First-principles data

zinc blende BP, phosphorus-site germanium, charge -1 by HSE06 → d(Ge–B) for the 4 closest B atoms 2.04 angstrom, stretching force constant between germanium and each of its 4 nearest boron atoms 10.4 eV/Å²